DFT results

alpha-Al2O3 (space group R-3c), F on O's site next to interstitial H, charge 0, C1 symmetry, atom: the defect's H, with 2 Al, 1 F and 1 O as neighbours; r2SCAN; single-atom spring constant k_max along the stiffest direction with all other atoms clamped 11.9 eV/Å²; second-largest eigenvalue of the single-atom Hessian (all other atoms frozen) 6.61 eV/Å²; on-site IFC (softest axis, other atoms fixed) 3.47 eV/Å²; ΔZPE (H − D, harmonic approximation) 73 meV
α-quartz silica (space group P3221), Al substituting for Si, charge -1, C2 symmetry, atom: the defect's Al, with 4 O as neighbours; r2SCAN; single-atom spring constant k_max along the stiffest direction with all other atoms clamped 33.5 eV/Å²; second-largest eigenvalue of the single-atom Hessian (all other atoms frozen) 31.0 eV/Å²; on-site IFC (softest axis, other atoms fixed) 29.5 eV/Å²
4H-silicon carbide, pair made of F substituting for C and P substituting for C, 4H polytype, charge +1, C1 symmetry, atom: the defect's F, with 1 Si as neighbours; r2SCAN; single-atom spring constant k_max along the stiffest direction with all other atoms clamped 25.7 eV/Å²; second-largest eigenvalue of the single-atom Hessian (all other atoms frozen) 3.79 eV/Å²; on-site IFC (softest axis, other atoms fixed) 3.11 eV/Å²
monoclinic HfO2 (space group P21/c), In on Hf's site next to Si on Hf's site, charge -1, C1 symmetry, atom: the defect's Si, with 4 O as neighbours; r2SCAN; single-atom spring constant k_max along the stiffest direction with all other atoms clamped 40.5 eV/Å²; second-largest eigenvalue of the single-atom Hessian (all other atoms frozen) 36.6 eV/Å²; on-site IFC (softest axis, other atoms fixed) 28.0 eV/Å²
silicon (Si), pair made of a substitutional Se impurity and F at an interstitial site, charge 0, C1 but nearly Cs symmetry, atom: the defect's F, with 1 Si as neighbours; r2SCAN (remark: a nearby empty level may soften the modes too much); single-atom spring constant k_max along the stiffest direction with all other atoms clamped 31.3 eV/Å²; second-largest eigenvalue of the single-atom Hessian (all other atoms frozen) 1.49 eV/Å²; on-site IFC (softest axis, other atoms fixed) 0.60 eV/Å²
gallium nitride (GaN), pair made of Al substituting for Ga and F at an interstitial site, charge +1, Cs symmetry, atom: the defect's F, with 1 N and 1 Al as neighbours; r2SCAN; single-atom spring constant k_max along the stiffest direction with all other atoms clamped 26.8 eV/Å²; second-largest eigenvalue of the single-atom Hessian (all other atoms frozen) 4.56 eV/Å²; on-site IFC (softest axis, other atoms fixed) 1.01 eV/Å²
β-silicon nitride (space group P63/m), pair made of C substituting for Si and H at an interstitial site, charge +1, C1 symmetry, atom: the defect's C, with 3 N as neighbours; r2SCAN; single-atom spring constant k_max along the stiffest direction with all other atoms clamped 53.2 eV/Å²; second-largest eigenvalue of the single-atom Hessian (all other atoms frozen) 45.6 eV/Å²; on-site IFC (softest axis, other atoms fixed) 19.5 eV/Å²
monoclinic IGZO (InGaZnO4) (space group P2/m), pair made of N substituting for O and H at an interstitial site, Ga and Zn ordered in rows, charge 0, Cs symmetry, atom: the defect's N, with 1 H, 2 Ga and 1 Zn as neighbours; r2SCAN; single-atom spring constant k_max along the stiffest direction with all other atoms clamped 46.1 eV/Å²; second-largest eigenvalue of the single-atom Hessian (all other atoms frozen) 23.0 eV/Å²; on-site IFC (softest axis, other atoms fixed) 17.2 eV/Å²